Calculations on a gain peak (mostly the antisymmetric C-H stretch of CH3 bonded to C) in the infrared difference spectrum (after less before, reacting groups only, field normal to the surface, 20 cm-1 line width) of the step Si-H* + Hf(NEtMe)4 → Si-NEtMe* + HfH(NEtMe)3 on H-terminated Si(100)-(2×1) (one H per dimer atom) (1.2 nm² cell) with r2SCAN+rVV10 (remark: the product may have lower forms) yield an ω$_{harm}$ of 3096 1/cm. Calculations on the band of the O-H stretch of hydrogen-bonded OH bonded to two Al (the higher in wavenumber of 2 such; one mode per cell) at the reacting site after the step O-H* + Hf(MeCp)2Me(OMe) → O-Hf(MeCp)2(OMe)* + CH4 on hydroxylated α-Al$_{2}$O$_{3}$(0001) with a bridging OH density of 15.3 nm⁻² (1.4 nm² cell) with rev-vdW-DF2 (remark: such values missed their lab check in r2SCAN+rVV10; the product may have lower forms) yield an ω$_{harm}$ of 3555 1/cm. Calculations on the band of the antisymmetric C-H stretch of CH3 bonded to C (2 modes per cell) at the reacting site after the step O-H* + Si(nPr)(OMe)3 → O-Si(nPr)(OMe)2* + MeOH on a-SiO$_{2}$ surface at a coverage of 4.1 OH/nm² (1.5 nm² cell) with r2SCAN+rVV10 (remark: such values missed their lab check in r2SCAN+rVV10; one small patch, and a learned potential made the glass; the product may have lower forms) yield a harmonic vibrational frequency (intensity-weighted average) of 3092 1/cm, a fundamental frequency in the Morse oscillator model of 2964 1/cm and a harmonic frequency of the deuterated isotopologue (D replacing H) of 2291 1/cm. With HSE06 at r2SCAN's lattice, we obtain for interstitial H in 4H-SiC (P63mc) (4H polytype, charge +1, Cs symmetry, local vibrational mode: the 3rd highest of 3, mostly of atoms other than the defect's H, in a phonon gap) (remark: its lab check passed, but had no case like this) a harmonic vibrational wavenumber of 688 1/cm. Calculations on Al on In's site next to C on O's site in bixbyite In2O3 (Ia-3) (charge +4, C1 symmetry, local vibrational mode: the highest of 7 found about its light atoms, mainly a stretch of O-C) with DFT (r2SCAN) (remark: its lab check passed, but had no case like this; further local modes may be missing) yield a harmonic vibrational wavenumber of 1403 1/cm, a harmonic vibrational wavenumber after ¹²C → ¹³C isotopic substitution of the defect's C of 1370 1/cm and an ω$_{harm}$ (¹⁶O→¹⁸O, one O at 1.28 Å from defect C) of 1374 1/cm. With DFT (r2SCAN), we obtain for the Ti–P complex (Ti$_\text{Si}$–P$_\text{Si}$) in β-trisilicon tetranitride (P6$_{3}$/m) (charge 0, C1 symmetry, local vibrational mode: the only one, mainly a stretch of N-P) (remark: may lie within the host's longitudinal optical band) a harmonic vibrational wavenumber of 1162 1/cm and a harmonic frequency ω with nitrogen-15 substituted for one nitrogen-14 atom at a distance of 1.58 Å from the defect's phosphorus of 1136 1/cm. Calculations on gaseous AlBrI⁺ (singlet, cation of: bromoiodoaluminium) with ωB97X-D3(BJ) yield a harmonic vibrational frequency of mode 1 of 4 (ascending order) of 108 1/cm, a harmonic vibrational frequency of mode 2 of 4 (ascending order) of 110 1/cm, a harmonic vibrational frequency of mode 3 of 4 (ascending order) of 226 1/cm and a harmonic vibrational frequency of mode 4 of 4 (ascending order) of 653 1/cm. Calculations on the H–vacancy complex (H$_\text{i}$–V$_\text{O}$) in monoclinic zirconium oxide (charge -1, at a 4-fold site of O, C1 symmetry, local vibrational mode: the highest of 2) with HSE06 at r2SCAN's lattice (remark: the structure may be metastable in r2SCAN) yield a vibrational wavenumber in the harmonic approximation using a cell with 72 sites and a single k point of 1445 1/cm.